Calculated properties

Calculations on adsorbed CHCHCHCHCHCHCCH on Al-terminated θ-CuAl$_2$(001) with rev-vdW-DF2 (remark: this method missed its lab check) yield a formation energy (against CH4(g) and H2(g)) of 8.29 eV.
With HISS, we obtain for one F atom replacing one O atom in amorphous In-Zn oxide (In:Zn atomic ratio 1:5) (at an O site originally bonded to Zn at 2.02 Å, Zn at 2.04 Å, Zn at 2.05 Å, In at 2.30 Å, Fermi level at the conduction band minimum, against ½F2 and ½O2) (remark: a learned potential made the glass; not checked against measurements; one site in one model; the ion has left its site, so it's more like an interstitial near a neutral vacancy) a formation energy (charge -1) of 0.18 eV.
Calculations on Ru(cyclo[CH2CHCHCHCHCH]) adsorbed on Ru(10-11) with r2SCAN+rVV10//rev-vdW-DF2 (remark: the same calculation in rev-vdW-DF2 missed its lab check) yield a formation energy (against Ru(s), CH4(g) and H2(g)) of 5.31 eV.
Calculations on cyclo[CH$_2$CHCHCHCHCH] on Si-terminated tetragonal WSi$_2$(112) with r2SCAN+rVV10//rev-vdW-DF2 (remark: the same calculation in rev-vdW-DF2 missed its lab check) yield a formation energy (against CH4(g) and H2(g)) of 5.77 eV.
With RPBE//rev-vdW-DF2, we obtain for CH$_3$C(N)NC(CH$_2$)CHO/Cu(111) (remark: the same calculation in rev-vdW-DF2 missed its lab check) a formation energy (against CH4(g), H2O(g), NH3(g) and H2(g)) of 10.22 eV.
With HISS, we obtain for interstitial H near the interface of Hf0.5Zr0.5O2/SiO2 on Si(001) (1.6 Å into the amorphous SiO2 from interface 1, the upper (001) face of Si against SiO2, bonded to 1 Si at charge +1, bonded to 1 Si at charge -1, Fermi level at the VBM of Si, against H2 molecules) (remark: one site in one model; probably a metastable form; not checked against measurements) a formation energy (charge 0) of 2.40 eV.
With HISS, we obtain for N on O's site in amorphous InGaZnO4 of low density (4.75 g/cm³) (at an O site originally bonded to Ga at 1.86 Å, Zn at 1.96 Å, Zn at 2.00 Å, Zn at 2.07 Å, Fermi level at the conduction band minimum, against ½N2 and ½O2) (remark: a learned potential made the glass; not checked against measurements, and a related check on crystals missed; a single hole may be bound too weakly; one site in one model) a formation energy (charge 0) of 5.29 eV.
With optB88-vdW//rev-vdW-DF2, we obtain for Mo(C$_2$H$_5$)F$_2$/Mo(110) (remark: the same calculation in rev-vdW-DF2 missed its lab check) a formation energy (against Mo(s), CH4(g), HF(g) and H2(g)) of -1.03 eV.